formula; space group; theory; result
orthorhombic intermetallic Ag₄Au₃Zn; No. 71; r²SCAN; density of states at the Fermi energy 0.27 per eV per atom
rhombohedral Li₂SrP₂O₇; No. 155; r2SCAN shifted to the HSE06 gap; "refractive index in the long-wavelength limit 1.51; electronic part of the relative permittivity (ε_el) 2.28; real refractive index (589 nm) 1.52; long-wavelength birefringence 0.000; birefringence at 589 nm 0.000; ν_d 78"
cubic intermetallic YMgPtCu; No. 216; r²SCAN; "nearest-neighbour bond length d(Mg–Pt) 2.88 angstrom; nearest-neighbour bond length d(Y–Cu) 2.88 angstrom; nearest-neighbour bond length d(Y–Pt) 2.88 angstrom"
monoclinic barium gallium tin sulfide (BaGa₂SnS₆); No. 15; HSE; calculated bandgap 1.29 eV
monoclinic zirconium titanium selenide (Zr₂TiSe₆); No. 12; r2SCAN + spin-orbit coupling; "split-off energy Δ_so 0.47 eV; spin splitting of the valence band 0.00 meV; VB spin-splitting coefficient α 0.00 eV Å; spin-splitting energy ΔE (CB) 0.00 meV; linear spin-splitting coefficient of the conduction band 0.00 eV Å"
trigonal PdTeSe; No. 156; r2SCAN+rVV10; "spectral width of the hyperbolic regime 0.00 eV; interband ε_2 averaged over 800–2500 nm 52"
Cs3Ac3USe8; R-3m; r2SCAN+rVV10; mean atomic volume 39.5 Å^3/atom
tetragonal Sc₅BTe₄; No. 87; r²SCAN; "avg. Bader charge (Sc) 1.56 e; avg. Bader charge (B) -2.36 e; avg. Bader charge (Te) -1.36 e"
tetragonal lanthanum rhodium gold carbide (La₂RhAuC); No. 123; r²SCAN; "free-carrier plasma frequency 4.12 eV; square root of the mean-square Fermi velocity 5.92 ×10⁵ m/s; ρ_0 × λ 17.9 ×10⁻¹⁶ Ω m²; lowest plasma frequency ω_p 4.05 eV; highest plasma frequency ω_p in any direction 4.24 eV; resistivity scaling figure of merit ρλ for the best axis 16.8 ×10⁻¹⁶ Ω m²"
Pd2Au3Bi2; P-1; r²SCAN; ρ × λ (worst axis) 19.7 ×10⁻¹⁶ Ω m²
MoNi5Cu2; I4/mmm; r²SCAN; mean atomic volume 11.3 Å^3/atom
tetragonal intermetallic Hf₃Fe₂In; No. 123; r²SCAN; "shear modulus of elasticity 55.2 GPa; Young's modulus 144 GPa; transverse contraction ratio 0.30; crystallographic density D_x 11.8 g/cm3; bulk modulus −V(∂P/∂V) 120 GPa; universal anisotropy index (5G_V/G_R + K_V/K_R − 6) 0.22"
Ti5Co; P63/mmc; r²SCAN; "logarithmic volume derivative of the magnetic moment 15.0; bulk modulus −V(∂P/∂V) 123 GPa"
tetragonal calcium zinc germanide (CaZn₂Ge₂); No. 129; r²SCAN; "Re ε_r at 633 nm wavelength 13; imaginary dielectric function ε_2(633 nm) 20"
SrPt(PO4)2; C2/m; r²SCAN; "shear modulus of elasticity 44.3 GPa; Young's modulus 112 GPa; transverse contraction ratio 0.27; crystallographic density D_x 5.14 g/cm3; bulk modulus −V(∂P/∂V) 70.6 GPa; universal anisotropy index (5G_V/G_R + K_V/K_R − 6) 1.3"
tetragonal lanthanum telluride (La₂Te); No. 139; r2SCAN+rVV10; "imaginary part of the interband dielectric function at 0.5 eV 53; imaginary part of the interband dielectric function at 0.75 eV 40; imaginary part of the interband dielectric function at 1 eV 40; imaginary part of the interband dielectric function at 1.25 eV 26; imaginary part of the interband dielectric function at 1.5 eV 19; imaginary part of the interband dielectric function at 2 eV 11"
trigonal WMoSeS₃; No. 156; r2SCAN+rVV10; "second-order elastic constant C11 232 GPa; second-order elastic constant C12 55.6 GPa; second-order elastic constant C13 10.6 GPa; second-order elastic constant C33 49.5 GPa; second-order elastic constant C44 15.7 GPa; second-order elastic constant C14 0.0 GPa"
orthorhombic intermetallic La₂CuAu₃; No. 69; r²SCAN; "avg. Bader charge (La) 1.63 e; avg. Bader charge (Cu) -0.26 e; avg. Bader charge (Au) -1.00 e"
tetragonal strontium antimonide (Sr₃Sb₂); No. 122; r2SCAN+rVV10; mean atomic volume 37.6 Å^3/atom
monoclinic C₁₂H₁₀N₄O₂; No. 14; r2SCAN+rVV10; "linear pressure coefficient of E_g -44.0 meV/GPa; calculated band gap volume deformation potential 0.70 eV; calculated volume deformation potential of the minimum direct band gap 1.04 eV; bulk modulus −V(∂P/∂V) 15.9 GPa"
orthorhombic HPOF₂; No. 61; r2SCAN + spin-orbit coupling; "spin splitting of the valence band 0.00 meV; VB spin-splitting coefficient α 0.00 eV Å; spin-splitting energy ΔE (CB) 0.00 meV; linear spin-splitting coefficient of the conduction band 0.00 eV Å"
orthorhombic intermetallic SrMg₁₀Zn₂; No. 69; r²SCAN; "average volume of strontium atoms by Bader partitioning 22.2 Å^3; average volume of magnesium atoms by Bader partitioning 15.8 Å^3; average volume of zinc atoms by Bader partitioning 42.1 Å^3"
cubic sodium barium iridium hydride (NaBaIrH₆); No. 216; HSE; "calculated smallest direct gap 4.58 eV; calculated E_g^SOC 4.18 eV; calculated smallest direct gap including spin–orbit coupling (SOC) 4.27 eV"
monoclinic barium lanthanum bromide (BaLaBr₅); No. 15; r2SCAN+rVV10; "abs(C_Q) for La 35.1 MHz; La NQR frequency ν_NQR (highest line) 7.35 MHz"